Task: estimate the PBEsol result for the (100) surface of Pd2Te2SeS [P21] (12.2 Å film).
Answer: electronic DOS in a window of about ±0.2 eV centered on the Fermi energy 0.431 states/eV per atom

Q: What does PET-OMat-S (machine-learned potential) give for Ba2Au5As3 [P-4m2]?
A: The elastic constant C44 is 14.32 GPa, the isotropic Poisson ratio (VRH) is 0.376, the longitudinal sound speed in the polycrystalline material is 2.927 km s⁻¹, the isotropic aggregate VS is 1.304 km s⁻¹ and the Debye temperature derived from elastic moduli is 150.1 K.